Simulation summary

YNbS4 (I4_1/a, tetragonal) by DFT-PBEsol (remark: doubtful) → average ε∞ 10.57, directionally averaged long-wavelength refractive index 3.251
two-layer pseudowollastonite (CaSiO3) (C2/c) by r2SCAN+D4 → average ε∞ 2.717, directionally averaged long-wavelength refractive index 1.648; vs experiment: refractive index = 1.611 (pseudowollastonite, at 589 nm)
NaSrAlH6 (F-43m, cubic), shear strain of +4.5% between the [001] and [110] directions by DFT (LDA) → average ε∞ 4.138, directionally averaged long-wavelength refractive index 2.034
FrRb2TaO4 (I-42m) by r2SCAN+D3(BJ)-ATM → average ε∞ 2.739, directionally averaged long-wavelength refractive index 1.655, birefringence (ne − no) -0.002
Ir4P4TeS3 (R3, rhombohedral) by r2SCAN+D3(BJ)-ATM → average ε∞ 13.95, directionally averaged long-wavelength refractive index 3.735
Cd2Si2P3Sb (C2, monoclinic), lattice fixed to that of Cd2Si2P3As by r2SCAN+D3(BJ)-ATM (remark: doubtful) → average ε∞ 10.82, directionally averaged long-wavelength refractive index 3.289
Ba2Sc2Ag2S4TeSe (Amm2, orthorhombic) by r2SCAN+D3(BJ) (remark: doubtful) → average ε∞ 7.054, directionally averaged long-wavelength refractive index 2.656
CsKAgSb (P2_1/m, monoclinic) by r2SCAN+D3(BJ)-ATM → average ε∞ 6.306, directionally averaged long-wavelength refractive index 2.511
PbCd3TeSSe2 (Cm), on the lattice of PbZn3TeSSe2 by DFT (r2SCAN) (remark: doubtful: a control may not isolate what it is meant to, or may not be quite as described) → average ε∞ 8.529
Ca2SnGeSe4 (P2/m, monoclinic), ε_biax = -0.75% in the (001) plane by DFT-PBEsol (remark: doubtful) → average ε∞ 10.48, directionally averaged long-wavelength refractive index 3.238
TiPd2O6 (P-31m), on the lattice of ZrPd2O6 by AK13 (remark: doubtful) → average ε∞ 13.31, directionally averaged long-wavelength refractive index 3.648
ScTlSnBr6 (P312, trigonal) by DFT-PBEsol → average ε∞ 4.692, directionally averaged long-wavelength refractive index 2.166, lowest zone-centre optic mode frequency (negative when imaginary) -25.44 cm-1
scheelite-type ZrSiO4, 15 GPa by DFT (LDA) → average ε∞ 4.519, directionally averaged long-wavelength refractive index 2.126, birefringence (ne − no) -0.004; vs experiment: ZrSiO4 (phase not stated) at ambient pressure: electronic permittivity = 3.8 (refractive index squared); ZrSiO4 (zircon) at ambient pressure: refractive index = 1.923 (at 589 nm, birefringent); ZrSiO4 (zircon, I41/amd) at ambient pressure: size of the birefringence = 0.055 (at 589 nm)
Na5LiO6 (Cm, monoclinic) by r2SCAN+D3(BJ) → average ε∞ 2.357, directionally averaged long-wavelength refractive index 1.535
Li2RbPSeS3 (Cm) by r2SCAN+D4 → average ε∞ 3.985, directionally averaged long-wavelength refractive index 1.996
YTl2BiSe2S2 (P2/m, monoclinic) by HLE16 → average ε∞ 7.953, directionally averaged long-wavelength refractive index 2.820
Ag2HgSiS4 (I-42m, tetragonal) by DFT-PBEsol (remark: doubtful) → average ε∞ 8.451, directionally averaged long-wavelength refractive index 2.907
Al5P4Sb (Cm) by DFT-PBEsol (remark: doubtful) → average ε∞ 9.253, directionally averaged long-wavelength refractive index 3.042
K2Sn2Se5S (P1, triclinic) by DFT-PBEsol (remark: doubtful) → average ε∞ 6.830, directionally averaged long-wavelength refractive index 2.613
Rb3TaSe2Po2 (Fmm2, orthorhombic) by DFT (r2SCAN) → average ε∞ 4.262, directionally averaged long-wavelength refractive index 2.064
Ba3Sr3P3ICl2 (Cm, monoclinic) by DFT (r2SCAN) → average ε∞ 4.987, directionally averaged long-wavelength refractive index 2.233
Na2LaAgI6 (P-3m1, trigonal) by DFT (r2SCAN) → average ε∞ 2.660, directionally averaged long-wavelength refractive index 1.631, birefringence (ne − no) 0.097
AuGaSnS4 (I-4, tetragonal) by DFT-PBEsol (remark: doubtful) → average ε∞ 9.215, directionally averaged long-wavelength refractive index 3.036
Mg2Cd4SeS3Te2 (P1, triclinic) by DFT-PBEsol (remark: doubtful) → average ε∞ 6.411, directionally averaged long-wavelength refractive index 2.532
CdMgSTe (Pmm2, orthorhombic), -2.25% biaxial strain parallel to (100), zero out-of-plane strain by DFT-PBEsol (remark: doubtful) → average ε∞ 6.246, directionally averaged long-wavelength refractive index 2.499
Cs2K2OAt2 (I4/mmm, tetragonal) by DFT-PBEsol (remark: doubtful) → average ε∞ 3.429, directionally averaged long-wavelength refractive index 1.852
Ca3MgSe4 (Imm2, orthorhombic) by DFT (r2SCAN) → average ε∞ 4.249, directionally averaged long-wavelength refractive index 2.061
Ga2SiS (I-42d, tetragonal) by DFT-PBEsol → average ε∞ 12.07, directionally averaged long-wavelength refractive index 3.474
NaLi2TaO4 (C2/m, monoclinic) by DFT-PBEsol → average ε∞ 3.661, directionally averaged long-wavelength refractive index 1.913
PbB2ZrS3O3 (P1, triclinic) by N12 → average ε∞ 5.756, directionally averaged long-wavelength refractive index 2.399
FrK2H3 (P-3m1, trigonal) by DFT (r2SCAN) → average ε∞ 2.860, directionally averaged long-wavelength refractive index 1.691, birefringence (ne − no) 0.000
AgCuSc2S4 (I-42m) by r2SCAN+D3(BJ) → average ε∞ 6.825, directionally averaged long-wavelength refractive index 2.612